Task: estimate the r²SCAN result for Sn_i migration in cubic tantalum carbide (Fm-3m) (remark: not checked against measurements).
Answer: migration barrier in all three dimensions 3.79 eV, solution energy at the highest saddle point, relative to bulk Sn 16.99 eV, energy cost of the true interstitial over the most stable form, where it replaces a host atom on its site 2.30 eV and migration barrier for purely interstitial diffusion, without occupying a host lattice site 1.49 eV

Q: What does PBEsol ΔSCF on r²SCAN geometries give for B on Ge's site next to Sb on Ge's site in diamond-cubic Ge (Fd-3m) (at the measured lattice, charge 0, atom: B with 3 Ge at 2.14 Å and 1 Sb at 2.33 Å, part of the defect) (remark: such values missed their lab check, which had only other elements; one k-point can split like atoms by about 0.3 eV)?
A: The ΔE_B(B 1s) relative to B_Ge (q = -1) is 0.41 eV.

Task: estimate the r²SCAN result for the nitrogen-vacancy–hydrogen complex near the interface of SiO2-capped polar GaN (1.3 Å into the GaN from its (0001) gallium-face interface with SiO2 (interface 1)) (remark: one site in one model; the defect moves or rebonds away from this site; includes a wider rearrangement of the stack; an unsure charge correction; its depth differs with its charge; not checked against measurements).
Answer: defect passivation energy with a reservoir of H2 molecules and a mid-gap Fermi level in GaN (negative for an exothermic reaction) 0.25 eV

Q: What does rev-vdW-DF2 with HSE06 band edges give for a Nb-on-Pb substitution (Nb_Pb) in clausthalite (lead selenide) (atoms exchanged with reservoirs of the pure elements) (remark: not checked against measurements)?
A: The midgap formation energy is 0.20 eV and the favoured charge state with the Fermi energy at the middle of the band gap is 3 e.

Task: estimate the LAK on r²SCAN geometries result for an O atom (bonded to 1 In and 3 Zn; 3.63 Å from the defect) at an O vacancy (charge 0; the missing O was bonded to 1 In and 3 Zn; nearest metals Zn at 1.7 Å, Zn at 1.8 Å, In at 2.2 Å, Zn at 2.7 Å and In at 3.0 Å) in amorphous In-Zn oxide (In:Zn = 1:2) (remark: such values missed their lab check; a learned potential made the glass; it may ionize in a larger cell; includes a lasting rearrangement of the glass).
Answer: C_Q(¹⁷O) 2.11 MHz

Task: estimate the transition-state theory on HSE06-D3(BJ)//r²SCAN+rVV10 result for the reaction SiH3Cl(g) → SiH2Cl* + H* (dissociative adsorption) at two top atoms that face each other across a trough (bare Si and bare Si) on H-terminated Si(110) except at the reaction site (surface supercell of 1.25 nm²) (remark: r2SCAN+rVV10 missed its lab check on barriers).
Answer: log10 of the surface reaction rate constant in s⁻¹, starting from the adsorbed state, at 800 °C 11.4 and log10 of the surface reaction rate constant in s⁻¹, starting from the adsorbed state, at 1000 °C 11.5

Task: estimate the RPBE on rescaled rev-vdW-DF2 geometries result for a layer of atomic H on the ferromagnetic Co(0001) surface (14.7 H atoms/nm²) (remark: the same calculation in rev-vdW-DF2 missed its lab check on pure metals).
Answer: mean adsorption energy of H per atom, gas-phase ½ H2 reference, negative if exothermic -0.33 eV

Q: What does r²SCAN give for an Y-on-Hf substitution next to a La-on-Zr substitution (Y_Hf–La_Zr) in ordered Hf0.5Zr0.5O2 (Pc) (polar orthorhombic phase, Hf and Zr in alternate (001) planes, charge 0, atom: O with 1 Hf at 2.06 Å, 1 Zr at 2.15 Å, 1 La at 2.27 Å and 1 Y at 2.29 Å, 2.3 Å from the defect)?
A: The ground-state partial charge on oxygen from Bader analysis is -1.33 e and the change in O Bader charge relative to the perfect crystal is 0.01 e.

Task: estimate the HISS result for an As vacancy defect next to a B-on-Ga substitution (Vac_As–B_Ga) in gallium arsenide (spin-polarized, total moment 0 μB at charge state +3 and 1 μB at charge state +2) (remark: one charge is never the lowest (negative U); this method missed its lab check).
Answer: (3+/2+) level relative to the valence band maximum 0.54 eV and (3+/2+) level's depth below the conduction band minimum 1.18 eV

Task: estimate the HSE06 on r²SCAN geometries result for GaAlAs2 (P-4m2) with Mg on 12.5% of the Ga sites (1.4×10²¹ cm⁻³) (ordered alloy, periodic array of neutral dopants, at the undoped r2SCAN lattice, no spin-orbit coupling) (remark: this method missed its lab check).
Answer: Moss–Burstein shift from rigid-band doping of the pure host to the same hole concentration 0.389 eV, conductivity effective mass of the undoped host with the same number of holes in the rigid-band model 0.494 m_e and bare plasma energy for the same number of holes in the rigid bands of the undoped host 1.95 eV

Task: estimate the DD-RSH-CAM result for a Na-on-Be substitution (Na_Be) in wurtzite beryllium oxide (P6_3mc) (remark: a lower state may be missing; this method missed its lab check on levels).
Answer: E_ZPL (electron capture, initial charge 0) 9.06 eV, Franck-Condon shift d_FC for capture of an electron by a center of charge 0 1.63 eV, average phonon energy for electron capture in charge state 0 106 meV, Huang–Rhys factor (lower bound) for electron capture in the 0 charge state 15.3, classical ΔE_b for nonradiative electron capture at charge 0 8.45 eV and vertical emission energy for radiative electron capture by the 0 state 7.43 eV

Task: estimate the ωB97M-V/SMD//B3LYP-D4 result for the fourth transition state in the aqueous cleavage of the Si-N bond of Si(NH2)F2-N(SiH3)2 (a cluster model of silicon nitride) by HF2⁻ with NH4⁺ (3 further explicit waters, etchant at 1 mol/L, its parts already together, associative path; at this point: H transfer).
Answer: Wiberg bond order between the central Si and the leaving N 0.52, q_IAO(central Si) 1.91 e and leaving-nitrogen IAO charge -1.19 e

Q: What does r²SCAN+rVV10 give for W(CO)6 on hydroxylated rutile SnO2(110) (4.7 terminal OH, 4.7 bridging OH per nm²) (molecular adsorption, coverage 0.78 nm⁻²) (remark: not checked against measurements; depends on the slab's thickness)?
A: The adsorption energy, negative when adsorption is favourable is -0.46 eV.

Task: estimate the optB88-vdW//rev-vdW-DF2 result for the reaction Mo((CH3)3CN)2Cl2* → Mo((CH3)3CN)2Cl* + Cl* on Mo(110) precovered with 2.3 (CH3)3CN per nm² (A = 1.75 nm²) (remark: the same calculation in rev-vdW-DF2 missed its lab check on clean surfaces' barriers; the saddle has no imaginary mode on a rigid slab).
Answer: apparent activation energy relative to the gas-phase reactant -3.45 eV

Q: What does r²SCAN+rVV10 on rev-vdW-DF2 geometries give for an ordered monolayer of the sulfonic acid C12H26O3S (R-SO3H → RSO3* + H*, R = dodecyl, H* on a surface anion) on unmodified MgO (100) surface (areal density 3.25 nm⁻², 2-molecule supercell) (remark: this kind of calculation missed its lab check; such changes were mostly too negative)?
A: The surface-dipole contribution to the work function change on coating (vacuum-level step, no band bending) is 1.43 eV.

Q: What does HSE06 (relaxed in HSE06) give for fluorine substituting for oxygen in amorphous indium zinc oxide with In:Zn = 1:3 (O site, d(O–Zn) = 1.95, 1.99, 2.04 Å and d(O–In) = 2.08 Å in the defect-free cell) (remark: a learned potential made the glass; not checked against measurements; one site in one model; one of its charges may have a lower form; may include the glass's own relaxation; the ion has left its site, so it's more like an interstitial near a neutral vacancy; includes a lasting rearrangement of the glass)?
A: The (1+/1−) level's depth below the conduction band minimum is -0.95 eV.

Q: What does LDA give for ZB GaN containing 25% calcium and 25% germanium (cation basis) (zero pressure, one Ga24Ca12Ge12N48 SQS) (remark: not checked against measurements)?
A: The a-axis lattice constant is 4.618 Å.

Q: What does harmonic transition-state theory on RPBE//rev-vdW-DF2 give for the dissociation step N2H4(ad) → 2 NH2(ad) on Rh(211) initially covered with 1.7 × 10¹⁴ acac per cm² (1.78 nm² cell, acac: acetylacetonate)?
A: The log10 of the rate constant of the forward reaction in s⁻¹ at 200 °C is 11.9, the log10 of the rate constant of the forward reaction in s⁻¹ at 300 °C is 12.3, the log10 of the rate constant of the forward reaction in s⁻¹ at 400 °C is 12.6 and the log10 k_b (s⁻¹ per site, unit coverages) at 300 °C is -7.5.

Task: estimate the HISS result for Si dangling-bond defect backed by Ge, O and Si, one each, near the interface of HfO2/SiO2 on Si0.5Ge0.5(001) strained to Si (0.7 Å into the Si0.5Ge0.5 from interface 1, the upper (001) face of Si0.5Ge0.5 against SiO2, total charge +1, reaction: Si-H + H on an anion → bare Si + H2) (remark: one path at one site in one model; the same calculation in HSE06 missed its lab check).
Answer: initial state energy (E_IS) with respect to the isolated neutral DB, gaseous H2 and a hole at the Si0.5Ge0.5 valence band edge -0.11 eV, energy of the transition state measured from the separated neutral dangling bond, H2 gas molecule and hole at the top of the Si0.5Ge0.5 valence band 0.22 eV and E_final − [E(isolated DB⁰) + E(H2, gas) + E(h⁺ at Si0.5Ge0.5 VBM)] 0.00 eV

Task: estimate the ωB97X-D3(BJ) result for the gas-phase abstraction Al(N(CH3)2)3 + CH3 → Al(CH3NCH2)(N(CH3)2)2 + CH4.
Answer: ΔS of reaction at 1 bar and 298 K 13.4 J/(mol K) and reaction zero-point energy change ΔE_ZPE 3.2 kJ mol⁻¹

Q: What does RPBE//rev-vdW-DF2 give for H2 on the Si-terminated TiSi2(111) slab (Strukturbericht C54, initial H adatom density 17.6 per nm²) (A = 1.36 nm²) (remark: the same calculation in rev-vdW-DF2 missed its lab check on clean surfaces; the surface itself rearranges; the layer has a lower arrangement that the search missed; the search may have missed a lower arrangement of the layer; may include a further rebuilding of the surface)?
A: The surface binding energy of the adsorbate, E_b (negative if bound) is 0.01 eV and the change in adsorption energy relative to the clean surface (positive = weaker binding) is 0.00 eV.

Task: estimate the HSE06 ΔSCF on r²SCAN+rVV10 geometries result for an N atom (bonded to H and 2 Si, and to Al of the surface; donating an H bond to N) of intact adsorbed SiMe3(NHSiMe3) on clean AlN(10-10) slab (adsorbed at a surface density of 0.59 × 10¹⁴ per cm²) (remark: its lab check passed, but had no case like this; at best metastable, as a reacted form is lower).
Answer: N 1s core ionization energy (relative to the vacuum level of the surface with no adsorbate, calibrated using one experimental peak) 404.01 eV and N 1s BE shift from the substrate signal 2.88 eV

Q: What does LAK on r²SCAN geometries give for a Zn atom (bonded to 3 O and 1 H; to 4 O without the defect; 1.66 Å from the defect) at an O vacancy with one H 2.2 Å away (charge -1; as H on metal; the missing O was bonded to 2 In and 1 Zn; the metals nearest to the vacant site are Zn at 1.7 Å, In at 1.7 Å, In at 1.9 Å, Zn at 3.1 Å and Zn at 3.5 Å) in amorphous In-Zn oxide (In:Zn = 1:1) (remark: such values missed their lab check; a learned potential made the glass; it may ionize in a larger cell; metals trap two of the electrons, and in HSE06 such forms are almost never as stable as charge +1)?
A: The ⁶⁷Zn NQCC (C_Q) is 29.4 MHz.

Task: estimate the LAK on r²SCAN geometries result for an O atom (bonded to 1 In, 1 Ga and 2 Zn; 3.71 Å from the defect) at an O vacancy holding one H (charge +1; as H on metal; the missing O was bonded to 2 In and 1 Zn; nearest metals In at 2.0 Å, Zn at 2.1 Å, In at 2.1 Å, Zn at 2.9 Å and Ga at 3.6 Å) in amorphous In-Ga-Zn oxide (In:Ga:Zn = 2:1:2) (remark: such values missed their lab check; a learned potential made the glass).
Answer: C_Q(¹⁷O) -1.10 MHz

Task: estimate the r²SCAN+rVV10 result for the 6-cation-layer rutile (P42/mnm) TiO2(101) slab in vacuum (2×1 cell with per-face substitution 1 × (3 O ⟶ 2 N), 50 Å² cell area) (remark: not checked against measurements; the k-mesh can miss a band edge).
Answer: ionisation energy I (mean of top and bottom faces) 7.37 eV, electron affinity E_vac − E_C (avg. of both sides) 5.04 eV and calculated bandgap (counting any surface states) 2.33 eV

Q: What does r²SCAN ΔSCF on r²SCAN+rVV10 geometries give for an F atom (in F3W; bonded to W, and to W of the surface; one of 2 alike) of the adsorbed product of the step WF4* → WF3* + F* (earlier: WF6 dissociates at its bond to F, then the fragment gives F to the face) on clean W(110) surface (adsorbed at a surface density of 0.88 × 10¹⁴ per cm²) (remark: its lab check passed, but had no case like this; the product may have lower forms)?
A: The F 1s core-level binding energy (CLBE, Fermi-level reference, aligned to one measured peak) is 684.62 eV.

Task: estimate the GGA-PBEsol result for the Si-for-Ru substitution at the coincidence-type interphase boundary between (110)-oriented RuAl and (0001)-oriented Ti (one solute per 1.26 nm² of interface, lattice-matched at 10:18 surface cells with a 5.3° twist, mismatch strain of -2.2% and -4.2% taken up by Ti) (remark: not checked against measurements; an idealized interface, with no sites tried inside the Ti).
Answer: segregation energy at the most stable site, relative to a substitutional site in bulk RuAl (negative = favorable segregation) -0.05 eV

Q: What does rev-vdW-DF2 give for NH2 on Si/Ti-terminated Ti5Si3(0001) (remark: this method missed its lab check; the program warned about an electronic state)?
A: The formation energy (reference species: NH3(g), H2(g)) is -1.58 eV.

Task: estimate the r²SCAN ΔSCF on r²SCAN+rVV10 geometries result for a Si atom (in C4H12NSi; bonded to 2 H and N, and to O of the surface) of the adsorbed product of the step O-H* + SiH2(NEt2)2 → O-SiH2(NEt2)* + HNEt2 on hydroxylated hexagonal (wurtzite) ZnO(10-10) with terminal OH at 3.0, bridging OH at 3.0 and H2O at 3.0 per nm² (adsorbed at a surface density of 0.75 × 10¹⁴ per cm²) (remark: not checked against measurements; the product may have lower forms).
Answer: ΔE_B Si 2p3/2 relative to SiH2(NEt2)2 in the gas phase, Si with 2 H and 2 N neighbours -0.67 eV, initial-state part of the Si 2p3/2 shift (relative to Si bonded to 2 H and 2 N in gaseous SiH2(NEt2)2) 0.11 eV and final-state (screening) part of the Si 2p3/2 shift (relative to Si bonded to 2 H and 2 N in gaseous SiH2(NEt2)2) -0.78 eV

Task: estimate the DD-PBE0 on r²SCAN geometries result for interstitially incorporated Pd in amorphous HfO2 (average of the lowest-energy sites of the cells) (remark: not checked against measurements; a learned potential made the glass).
Answer: (2+/1+) level relative to the valence band maximum 2.53 eV and (1+/0) level relative to the valence band maximum 2.97 eV

Q: What does r²SCAN ΔSCF on r²SCAN+rVV10 geometries give for a C atom (in C7H12NOZr; bonded to 3 H and N; one of 2 alike) of the adsorbed product of the step O-Zr(C5H5)(NMe2)2* + H2O → O-Zr(C5H5)(NMe2)(OH)* + HNMe2 (earlier: ZrCp(NMe2)3 binds at O-H and loses NMe2 as HNMe2) on OH-terminated amorphous Ta2O5 (4.7 OH nm⁻²) (adsorbed at a surface density of 0.79 × 10¹⁴ per cm²) (remark: not checked against measurements; one small patch, and a learned potential made the glass; the surface is metastable, as it has a lower form; the product may have lower forms)?
A: The C 1s binding energy shift with respect to C bound to 3 H and one N in gas-phase CpZr(NMe2)3 is -0.34 eV, the initial-state part of the C 1s shift (relative to C bonded to 3 H and N in gaseous ZrCp(NMe2)3) is 0.40 eV and the final-state (screening) component of the C 1s core-level shift relative to C bonded to 3 H and one N neighbour in gaseous cyclopentadienyltris(dimethylamino)zirconium is -0.74 eV.

Task: estimate the GGA-PBEsol result for Nb4 on θ-TaN(0001) terminated by a full NH layer in place of the next N (lowest in energy among the heaped or upright isomers) (remark: an idealized termination).
Answer: closest Nb···Nb contact within the cluster 2.60 Å, distance to the nearest surface N atom 2.08 Å, net atomic charge summed over the cluster, Bader method 2.66 e, Hirshfeld-partitioned net spin moment on the supported cluster 1.3 μB and adhesion energy relative to the free cluster frozen in its supported geometry (positive = bound) 7.99 eV